DFT results

[DD-PBE0 on HSE06 geometries] cubic GaP, vacancy on the Ga sublattice, charge -1, spin 1, about C3v symmetry, nucleus: Ga with 4 P at 2.36 to 2.39 Å, 2.36 Å from the atom with the most spin, mean of 6 alike: net spin on the atom (in its Voronoi cell) = 0.018 electrons
[HSE06] InGaZnO4 (P2/m, No. 10), Se on the O site, Ga and Zn ordered in rows, charge +1, spin 1/2, on the O site with 2 Ga and 2 Zn at a mean 2.03 Å, about Cs symmetry, nucleus: Se with 2 Ga at 2.33 Å and 2 Zn at 2.35 to 2.51 Å, part of the defect and with the most spin (remark: this charge is never the stable one): net spin on the atom (in its Voronoi cell) = 0.558 electrons, net s spin on the atom (in its PAW sphere) = 0.011 electrons, net p spin on the atom (in its PAW sphere) = 0.406 electrons, net d spin on the atom (in its PAW sphere) = -0.001 electrons
[r²SCAN on HSE06 geometries] cubic GaAs, vacancy on the Ga sublattice complexed with an interstitial H atom, charge 0, spin 1, about Cs symmetry, nucleus: As with 3 Ga at 2.44 to 2.47 Å, 3.68 Å from the atom with the most spin (remark: the ground state is unsure): net spin on the atom (in its Voronoi cell) = 0.204 electrons
[PBEsol on HSE06 geometries] hexagonal La2O3 (P-3m1), interstitial H next to interstitial O, charge 0, spin 1/2, about Cs symmetry, nucleus: La with 7 O at 2.32 to 2.68 Å, 2.32 Å from the atom with the most spin (remark: this charge is never the stable one): net spin on the atom (in its Voronoi cell) = 0.031 electrons
[DD-PBE0 on HSE06 geometries] wurtzite GaN (P63mc), interstitial Fe, charge +1, spin 3/2, about C3v symmetry, nucleus: Fe with 3 N at 2.11 Å and 6 Ga at 2.29 to 2.53 Å, part of the defect and with the most spin: net spin on the atom (in its Voronoi cell) = 2.745 electrons
[r²SCAN on HSE06 geometries] monoclinic HfO2, N on the O site complexed with Si on the Hf site, charge +2, spin 1/2, on the O site with 3 Hf at a mean 2.08 Å, about C1 symmetry, nucleus: Hf with 6 O at 2.04 to 2.24 Å and 1 N at 2.22 Å, 2.22 Å from the atom with the most spin: net spin on the atom (in its Voronoi cell) = -0.009 electrons
[HSE06] Si2N2O (Cmc21), Fe on Si's site, charge +1, spin 3/2, about C1 symmetry, nucleus: Si with 1 O at 1.61 Å and 3 N at 1.71 to 1.76 Å, 3.14 Å from the atom with the most spin (remark: the ground state is unsure): net spin on the atom (in its Voronoi cell) = 0.016 electrons, net s spin on the atom (in its PAW sphere) = 0.003 electrons, net p spin on the atom (in its PAW sphere) = 0.008 electrons, net d spin on the atom (in its PAW sphere) = 0.002 electrons
[HSE06] zinc-blende SiGe (F-43m), interstitial Si, an ordered alloy, charge +1, spin 1/2, about C1 symmetry, nucleus: Si with 3 Ge at 2.35 to 2.49 Å and 1 Si at 2.41 Å, with the most spin (remark: this charge is never the stable one; sensitive to the k-mesh): net spin on the atom (in its Voronoi cell) = 0.362 electrons, net s spin on the atom (in its PAW sphere) = 0.013 electrons, net p spin on the atom (in its PAW sphere) = 0.136 electrons, net d spin on the atom (in its PAW sphere) = 0.003 electrons
[HSE06] beta-Si3N4 (P63/m), C on N's site next to C on Si's site, charge 0, spin 1/2, on the N site with 3 Si at a mean 1.73 Å, about Cs symmetry, nucleus: Si with 4 N at 1.72 to 1.77 Å, 4.03 Å from the atom with the most spin, mean of 2 alike: net spin on the atom (in its Voronoi cell) = 0.003 electrons, net p spin on the atom (in its PAW sphere) = 0.001 electrons
[r²SCAN on HSE06 geometries] Si-I, substitutional As complexed with substitutional Zn, charge +1, spin 1, about C3v symmetry, nucleus: Si with 4 Si at 2.35 to 2.36 Å, 7.7 Å from the atom with the most spin, mean of 6 alike (remark: the ground state is unsure; probably depends on the cell's size): net spin on the atom (in its Voronoi cell) = 0.015 electrons
[HSE06] corundum (Al2O3), C on the Al site complexed with interstitial O, charge 0, spin 1/2, about C1 symmetry, nucleus: Al with 6 O at 1.80 to 2.02 Å, 1.86 Å from the atom with the most spin (remark: this charge is never the stable one): net spin on the atom (in its Voronoi cell) = -0.004 electrons, net s spin on the atom (in its PAW sphere) = -0.001 electrons, net p spin on the atom (in its PAW sphere) = -0.003 electrons, net d spin on the atom (in its PAW sphere) = -0.001 electrons
[r²SCAN on HSE06 geometries] 4H-SiC, C on the Si site complexed with an interstitial H atom, 4H polytype, charge 0, spin 1/2, on the hexagonal site of Si, about Cs symmetry, nucleus: Si with 4 C at 1.88 to 1.90 Å, 2.62 Å from the atom with the most spin, mean of 2 alike: net spin on the atom (in its Voronoi cell) = 0.034 electrons